Calculated properties

## trigonal CMo₂Pt [P3̄m1]
r2SCAN results
ρλ along the worst axis: 11.8 ×10⁻¹⁶ Ω m²

## Mn4AlSnC2 [P-6m2]
r2SCAN results
ρλ along the worst axis: 89.8 ×10⁻¹⁶ Ω m²

## dolomite-type C₂MgO₆Sr
r2SCAN results
shortest C–O bond length: 1.28 Å
shortest Mg–O bond length: 2.07 Å
shortest Sr–O bond length: 2.56 Å

## hexagonal PtRh₂Sn₃Y₃ [P6̄2m]
r2SCAN results
mean net atomic charge of Y from Bader analysis: 1.68 e
mean net atomic charge of Rh from Bader analysis: -1.55 e
mean net atomic charge of Pt from Bader analysis: -1.56 e
mean net atomic charge of Sn from Bader analysis: -0.13 e